[PBEsol] Nb₂Fe₃Si in P6₃/mmc (remark: doubtful): length of lattice vector a = 4.776 Å, lattice constant c = 7.758 Å
[r²SCAN] Ba2Mg6Sn3 in P31m, Cd substituting for Mg (7-fold site), 1 in 18: length of lattice vector a = 8.821 Å, lattice constant c = 4.832 Å, mean dopant–neighbour distance over the 7 closest atoms = 3.172 Å, relative change in volume per atom = -0.243 %